We ran r2SCAN meta-GGA on a platinum atom occupying an aluminum lattice site (Pt_Al) in ScAl₇N₈ (Cm, no. 8) (alloy with ordered site occupancy, 2a crystallographic site with 4 adjacent nitrogen atoms, 1.91 Å away on average) (remark: this charge state isn't settled) and found that its nearest-neighbour Pt–N distance, charge state +1 is 2.04 Å, its Pt off-site displacement, q = +1 is 0.39 Å, its nearest-neighbour Pt–N distance, charge state -1 is 2.12 Å and its Pt off-site displacement, q = -1 is 0.35 Å.

When the nitrogen-silicon pair (N_C–Si_C) in diamond (carbon) (charge 0, spin 1/2, about Cs symmetry, nucleus: C with 4 C at 1.49 to 1.55 Å, 1.49 Å from the atom with the most spin) is calculated with DD-PBE0 on HSE06 geometries, the isotropic HFCC for ¹³C is -15.8 MHz, the axial component b of the carbon-13 hyperfine tensor (A∥ = a + 2b) is 0.86 MHz and the spin-up minus spin-down electron count in the atom's Voronoi cell is -0.005 electrons.